Calculations on absorbed moisture (a single H2O, molecular or as two -OH groups) in amorphous indium-gallium-zinc oxide with a metal atom ratio of 1:1:4 (at a site beside a void where it rests at charge 0 as two hydroxyls, with O bonded to Zn at 2.06 Å, Zn at 2.14 Å, In at 2.20 Å, and O bonded to Zn at 2.06 Å, In at 2.20 Å) with DD-PBE0 (remark: a learned potential made the glass; not checked against measurements, and a related check on crystals missed; one site in one model; includes a lasting rearrangement of the glass) yield an energy of the hydroxyl pair with respect to the undissociated molecule of -1.37 eV. Calculations on one added water molecule (whole or as two hydroxyls) in amorphous Ga-Zn oxide (Ga:Zn = 2:1) (at a site beside a void where it rests at charge 0 as a whole molecule, with O bonded to Zn at 2.05 Å) with HISS (remark: a learned potential made the glass; not checked against measurements, and a related check on crystals missed; one site in one model) yield an energy of the hydroxyl pair with respect to the undissociated molecule of 0.25 eV. With HSE06, we obtain for one added water molecule (whole or as two hydroxyls) in amorphous In-Ga-Zn oxide (In:Ga:Zn = 1:2:1) (at a site beside a void where it rests at charge 0 as two hydroxyls, with O bonded to Ga at 1.96 Å, Ga at 1.98 Å, and O bonded to In at 2.22 Å, In at 2.27 Å, In at 2.28 Å) (remark: a learned potential made the glass; not checked against measurements, and a related check on crystals missed; one site in one model; includes a lasting rearrangement of the glass) an energy of the hydroxyl pair with respect to the undissociated molecule of -0.76 eV.